Simulation summary

cubic Ni₃Al (trinickel aluminide) [Pm3̄m, no. 221], B bound to the Al vacancy, B next to 8 Ni by r2SCAN (remark: run without spin, though r2SCAN would give the crystal moments) -> lowest of the three local vibrational mode energies of B (host atoms fixed) 33 meV, B LVM energy (middle of 3 modes, fixed host) 37 meV, highest B vibrational frequency ħω in the rigid-lattice approximation 37 meV
HfO₂ in the amorphous state, reaction Hf-O + HCl → Hf-Cl + H-O of one molecule with one Hf-O bond, at one 2.21 Å bond picked for a low transition state, with the attacked Hf bonded to 7 O, and the leaving O to 3 Hf at angles of 93° and 122° to the bond, in the product by r2SCAN+rVV10 (remark: a learned potential made the glass; other bonds change too; the molecule falls apart with no barrier; the attacked bond doesn't fully break) -> Bader charge on the attacked Hf atom 2.64 e, Bader charge of the leaving oxygen -1.36 e, net Bader charge on the reacting molecule's Cl -0.70 e, net Bader charge on the transferring H 0.61 e
N2 adsorbed on Si(110), with one H on each top Si atom, coverage 0.80 per nm², intact by RPBE-D3//r2SCAN+rVV10 (remark: not checked against measurements) -> E_slab+ads − E_slab − E_ads,free -0.09 eV
wurtzite AlN alloyed with Lu at 16.7% of the cation sites, (0001) film at +3% biaxial strain, one quasi-random Al40Lu8N48 cell by r2SCAN+rVV10 -> volume per cation 23.21 Å^3, c/a 1.487, ⟨u⟩ 0.3989, average in-plane stress (positive = tensile, negative = compressive) 10.0 GPa